| crystal | symmetry | case | functional | remark | result |
|---|---|---|---|---|---|
| tetragonal Hf2ZrTiO8 | No. 111 | +2.4% (001) biaxial strain | DFT (r2SCAN) | - | strain component in the direction normal to (001) -1.619 % |
| Ba2CuO2Br | R-3m | - | DFT (PBEsol) | - | minimum optical phonon frequency ω_min at the Γ point (imaginary modes negative) 44.83 cm⁻¹ |
| Be4Te3Se | P-43m | - | DFT (PBEsol) | - | hole effective mass mh* harmonically averaged over directions 0.287 m_e |
| CuPt-ordered InP0.5As0.5 | - | +2% (0001) biaxial strain | HSE06@PBE | doubtful: the gap is so narrow that the bands may be crossed or inverted | calculated Eg^dir 0.069 eV |